First-principles data

Compound	Space group	Functional	Remark	Formation energy from the elements [eV/atom]	observed
WIr2Ga	P4/mmm, #123	r2SCAN	-	-0.4	-
TiFe2Si	Fm-3m	BEEF-vdW	-	-0.7	-
Fe2Ni2Ga	R-3m	LDA	doubtful: it includes the strain energy of another functional's geometry	-0.1	-
Na2SiTeO6	R3, #146	LDA	doubtful: it includes the strain energy of another functional's geometry	-2.2	-
Ga2AlBAs4	I-42m, #121	PBEsol	-	-0.2	-
LiTl4F5	I4/m, #87	r²SCAN+rVV10	-	-2.1	-
HgInBiSe	R3m	PET-OMAD-S (machine-learned potential)	-	-0.1	-
AuSn2	Fm-3m, #225	HSE06	-	0.0	AuSn2 (Pbca): formation enthalpy = -10.14 kcal/mol (298.15 K)
W3MoC2Si2	P3m1, #156	r2SCAN	-	0.0	-
HfRuCuSi2	I-4m2, #119	r2SCAN	-	-0.6	-
TiAg2In	Fm-3m, #225	r2SCAN	-	0.0	-
CaCdZnO3	P21/m, #11	LDA	doubtful: it includes the strain energy of another functional's geometry	-2.1	-
V3CrSe8	P-3m1, #164	LDA	doubtful: it includes the strain energy of another functional's geometry	-0.6	-
KAuGe2	P4/mmm, #123	LDA	-	0.5	-
Bi3SbO2Se4	Cm, #8	r²SCAN+D3(BJ)-ATM	doubtful: it includes the strain energy of another functional's geometry	-0.7	-
Be3CdZn2Te6	P3m1	PBEsol	-	-0.3	-
RuIr2Ag	P3m1	LDA	doubtful: it includes the strain energy of another functional's geometry	0.2	-
La4AlGa3	Cm	r2SCAN	-	-0.6	-
Zr2Ta5NbO12	P1, #1	r2SCAN	-	-2.9	-
CdSiP2	I-42d	PET-OMAD-S (machine-learned potential)	-	-0.2	formation enthalpy = -108.8 kJ/mol
In3Al3P5N	P3m1	r2SCAN	-	-0.5	-
CsHBrI	Pm, #6	LDA	doubtful: it includes the strain energy of another functional's geometry	-1.2	-
BaTe	P63/mmc	WC	doubtful: it includes the strain energy of another functional's geometry	-1.7	BaTe (Fm-3m): formation enthalpy = -269.6 kJ/mol
W3S5Se	P3m1, #156	rVV10	-	-0.8	-
Au5Al	P4/mmm	r2SCAN	-	-0.1	-
Zn4BiTeSBr	I-4m2, #119	rVV10	-	-0.3	-
Lu6TeS12	R-3, #148	r2SCAN	-	-1.8	-
La2Pd2Si	Immm, #71	r²SCAN+SOC	-	-0.9	-
Ba2In6BiSb	Amm2, #38	BLYP	doubtful: it includes the strain energy of another functional's geometry	-0.3	-
Sc8In	I4/mmm	MACE-MPA-0 (machine-learned potential)	-	-0.1	-
LaIrIn2	Cmcm, #63	optB88-vdW	-	-0.6	-
Cu2ZrP2	P-3m1, #164	LDA	-	-0.7	-